Computed values

monoclinic HfO2, substitutional Mg impurity at the Hf site paired with a substitutional Zr impurity at the Hf site, charge -1, spin 1/2, about C1 symmetry, nucleus: O with 3 Hf at 2.04 to 2.18 Å, 2.71 Å from the atom with the most spin by r2SCAN on HSE06 geometries (remark: this charge is never the stable one) => Voronoi spin population of the atom 0.061 electrons
4H-SiC, C-on-Si antisite defect paired with a substitutional Mg impurity at the Si site, 4H polytype, charge 0, spin 1, on the hexagonal site of Si and the quasi-cubic site of Si, about C1 symmetry, nucleus: Si with 4 C at 1.86 to 1.89 Å, 1.86 Å from the atom with the most spin by HSE06 hybrid DFT (remark: the ground state is unsure) => Voronoi spin population of the atom 0.008 electrons, s-orbital spin population in the atom's PAW sphere -0.004 electrons, l = 1 component of the spin population in the atom's PAW sphere -0.009 electrons, integrated d spin density inside the atomic PAW sphere 0.011 electrons